Compound & Symmetry & System & Theory & Remark & Result \\
\hline
Mo$_5$V(100) surface & Cmmm & 6.6 Å film & r²SCAN & - & calculated band gap 0.00 eV \\
Au$_4$K$_2$AsPSe$_8$ & P222 & - & r²SCAN+D3(BJ) & doubtful: it includes the strain energy of another functional's geometry & heat of formation -0.37 eV atom⁻¹ \\
MnPt4Ni4 & I4/mmm & - & SevenNet-0 (machine-learned potential) & - & mean atomic volume 13.3 A^3/atom \\
Cu$_5$Ni$_5$Sc$_2$ & Pmmm & - & LDA & - & DOS within ~0.4 eV of E$_F$ 0.718 states/eV per atom \\
Zr2PtS6 & P-3m1 & V substituting for Pt, 1 in 4 & HSE06+D3(BJ) & doubtful: it includes the strain energy of another functional's geometry & substitution energy E$_{sub}$ -0.57 eV \\
double perovskite PtZnLa$_2$O$_6$(010) surface & - & 8.6 Å film & r²SCAN & - & ionization potential (IP) 5.35 eV \\
Zn$_6$Hg$_2$S$_5$Se$_3$ & R3m & neutral missing sulfur atom (site 1 of 5), 48-atom cell, from the pure elements & HSE & - & E$_f$ 1.31 eV \\
Al$_2$Ga$_4$N$_3$As$_3$ & R3 & - & r²SCAN & - & mean atomic volume 16.3 A^3/atom \\
Al$_2$GaAs$_3$ & Pmn2$_1$ & - & PET-OMAD-S (machine-learned potential) & without LO-TO splitting & highest Γ-point phonon frequency 365 cm^-1 \\
CaOCl & - & 2D sheet & HSE & - & a 4.360 Å; unit-cell parameter b 6.260 Å; thickness between the outermost atoms 5.738 Å \\
ordered Ba$_{0.75}$Ca$_{0.25}$ & C2/m & neutral missing barium atom (site 1 of 3), 32-atom cell & GGA-PBEsol & - & DOS within ~0.4 eV of E$_F$ 1.757 states/eV per atom \\
L12 MnNi3 & Pm-3m & Be substituting for Mn, 1 in 8 & PBEsol+DMFT & - & max. long-lived d moment (PM state) 3.465 μB; highest instantaneous on-site magnetic moment of the d electrons 3.641 μB \\
ScIn & P4/mmm & neutral In vacancy, 32-atom cell, Sc-rich & r²SCAN+rVV10 & - & E$_f$ 1.21 eV \\
Ca$_2$SrN$_2$(11-20) surface & P-3m1 & 5.9 Å film & GGA-PBEsol & - & ionization potential (IP) 2.85 eV \\
CoPtSe4 & - & neutral Se-on-Co antisite in a sheet, 36-atom cell & rev-vdW-DF2 & - & DOS within ~0.4 eV of E$_F$ 0.673 states/eV per atom \\
Sc2CF2 & P-3m1 & - & rVV10 & - & c$_{33}$ 57.73 GPa; c$_{44}$ 65.10 GPa; Voigt-Reuss-Hill Poisson ratio ν$_{VRH}$ 0.207 \\